HgSe (mercury(II) selenide), film, in (110) orientation,, approx. thickness 9 Å, Te instead of the outermost Se | LDA+SOC | ionization energy 4.94 eV
Sr2SeS [P4/mmm], (110) surface, 15.5 Å film | HSE06@PBE | ionization energy 5.22 eV
Li2TeO3 [C2/c], sheet, 2 layers | PBE+D3(BJ) | ionization energy 5.41 eV
3R-MoSSe, two-dimensional crystal, layer count 3 | PBE+rVV10L (remark: doubtful) | ionization energy 5.91 eV
Ta₂O₅ (ditantalum pentoxide) [Cmmm], (010) surface, 19.4 Å thick film | PBE0@PBE | ionization energy 7.18 eV
Sc2O3 [R3m], (11-20) surface, 5.1 Å film | PW91 | ionization energy 5.51 eV
OI-hafnium(IV) oxide, (001) surface, 5.0 Å thick film | HSE06@PBE | ionization energy 8.51 eV
PtGeO₃ [Cc], (010) surface, 5.9 Å thick film | r2SCAN | ionization energy 6.15 eV
Al₅P₃N₂ [R3m], (112̄0) surface, 5.4 Å thick film | PBE | ionization energy 5.31 eV
beta-trisilicon tetranitride [P6₃/m], (0001) surface, 4.4 Å thick film | HSE06 | ionization energy 6.63 eV
PbCdTe₂ [R3̄m], (112̄0) surface, 6.6 Å thick film | PBEsol | ionization energy 4.61 eV
BiSbTe3 [R3m], sheet, 1 layer | HSE06 (remark: doubtful) | ionization energy 5.35 eV
SnO (tin(II) oxide), two-dimensional crystal | PBEsol | ionization energy 5.51 eV
Zn2Ti3O8 [R-3m], (0001) surface, 9.4 Å film | PBEsol | ionization energy 6.81 eV
monoclinic GaAlO₃ [C2/m], (110) surface, 8.7 Å thick film | HSE06@PBE | ionization energy 8.07 eV
SnSi₃ [P3m1], (112̄0) surface, 6.0-Å-thick slab passivated with hydrogen | LDA | ionization energy 5.19 eV